Computed values

| Formula | Symmetry | Case | expt. | Theory | Result |
|---|---|---|---|---|---|
| GdScFe$_{4}$ | #216 | - | - | DFT-PBEsol | calculated density 8.289 g cm⁻³; mean nearest-neighbor separation 2.607 angstrom; unit-cell edge length a 6.987 angstrom; ⟨d⟩ from the Gd site to its 16 NNs 2.929 angstrom |
| ZrS2 | Pca21 | +0.75% uniaxial strain along [100] | - | RPBE | electron band mass 0.78 m_e |
| InGaP$_{2}$ | #156 | P3m1 ordered phase, 50% dissimilar pairs | InGaP2 (phase not stated): band gap = 1.83 eV (p-type layer in tandem cell) | PBE+D3 | calculated band-gap energy 0.8 eV |
| In$_{3}$PAsSb | #156 | - | - | DFT-PBE | frequency of the lowest Γ-point optical mode (negative values denote imaginary frequencies) 31.91 cm-1 |
| Hf2Rh | I4/mcm | - | - | PET-MAD-S 1.6 (machine-learned potential) | frequency of the lowest Γ-point optical mode (negative values denote imaginary frequencies) 67.45 cm-1 |
| Si$_{6}$O | #162 | - | - | r2SCAN+rVV10 | average DOS within approximately ±0.2 eV of the Fermi level 0.332 states/eV per atom |
| NiSO$_{4}$ | #63 | - | ordered moment = 2.1 μB (orthorhombic, for Ni, 4.2 K) | DFT-r2SCAN | maximum spin magnetic moment on a single atom 1.730 μ_B |
| VTe | #63 | - | - | DFT-HSE06 | maximum spin magnetic moment on a single atom 2.394 μ_B |